Computed values

We ran ωB97M-V/SMD//B3LYP-D4 on the intermediate in the aqueous oxidation of the Ge-Si bond of GeH(SiH3)(OH)-SiH3 (a cluster model of SiGe) by H2O2 with HF (3 further explicit waters, etchant at 1 mol/L, its parts already together, multistep oxidation; at this point: with the bond whole) and found that its Ge-Si Wiberg bond order (bond to the leaving group) is 0.41, its IAO charge on the central Ge atom is 0.15 e and its partial charge on the leaving silicon from intrinsic atomic orbital analysis is 0.94 e.